First-principles data

1. Ni10ZrBa (P6/mmm), ε_biax = +2% in the (0001) plane: DFT-PBE DOS within ~0.4 eV of EF 1.216 states/eV per atom, spin polarization near EF -37.58 %, maximum atom-resolved spin moment 0.427 μB, E_strained − E_unstrained 7.610 meV per atom, mean in-plane normal stress in the tension-positive convention 4.522 GPa